Calculated properties

formula, system, functional, remark, result
"substrate-free ZrO₂ film 6 cation layers thick, cut parallel to the (101) plane of the tetragonal P42/nmc crystal", "Miller indices based on a 3.6 × 3.6 × 5.2 Å unit cell, unpassivated, 1 Be_Zr + 1 V_O per 45 Å² cell, Be in the first subsurface cation layer", one-shot HSE06 on r2SCAN+rVV10 orbitals and geometries, not checked against measurements; the doped film is only metastable, "dopant solution energy per Be atom, wurtzite BeO consumed and monoclinic ZrO₂ released 1.411 eV per Be"
(101̄0) slab in vacuum with 6 cation layers cleaved from bulk wurtzite ZnO (space group P6_3mc), "2×1 cell, bare, 1 Be_Zn per 34 Å² cell, dopants in the outermost cation layer", r2SCAN on r2SCAN+rVV10 geometries, not checked against measurements, "solution energy (taking up wurtzite BeO and giving off wurtzite ZnO) 0.116 eV per Be; vacuum-level step change ΔΔE_vac (doped minus undoped, dopant side minus opposite side) -0.11 eV"